Calculated properties

an antiparallel bilayer of GaSe-type InS on SnSe2 in AbC CbbC stacking, sites lettered from the bottom, anions in capitals, strained to a common lattice by LDA (remark: not checked against measurements) -> energy relative to AbC AccA stacking 73.89 meV per unit cell, perpendicular distance between facing atomic planes of neighbouring layers 3.627 Å, potential step (top vacuum minus bottom vacuum) 25.6 mV
a bilayer of GaSe-type Ga2SSe (S-Ga-Ga-Se from the bottom) on HfS2 with its upper layer shifted 5/6 of the cell's long diagonal from AbC CbbC stacking, sites lettered from the bottom, anions in capitals, strained to a common lattice, AbC AccA is at 1/3 by r2SCAN+rVV10 (remark: not checked against measurements) -> energy relative to AbC AccA stacking 45.06 meV per unit cell, perpendicular distance between facing atomic planes of neighbouring layers 3.457 Å, potential step (top vacuum minus bottom vacuum) 276.7 mV
bilayer of GaSe-type GaInS2 (S-Ga-In-S from the bottom) on ZrS2 with its upper layer shifted 5/6 of the cell's long diagonal from AbC CbbC stacking, site letters ordered from the bottom, upper-case letters for anions, strained to a shared in-plane lattice, AbC AccA configuration at 1/3 by r2SCAN+rVV10 (remark: not checked against measurements) -> energy relative to AbC AccA stacking 47.03 meV per unit cell, perpendicular distance between facing atomic planes of neighbouring layers 3.433 Å, potential step (top vacuum minus bottom vacuum) -335.1 mV
bilayer of GaSe-type GaInS2 (S-In-Ga-S from the bottom) on PtSe2 in AbC BaaB stacking, sites labeled bottom to top, uppercase for anions and lowercase for cations, strained to the same lattice parameter by LDA (remark: not checked against measurements) -> energy relative to AbC AccA stacking 1.92 meV per unit cell, perpendicular distance between facing atomic planes of neighbouring layers 2.824 Å, potential step (top vacuum minus bottom vacuum) 358.9 mV, interlayer shear phonon frequency with the layers treated as rigid 16.7 cm-1, rigid-layer LBM frequency 28.6 cm-1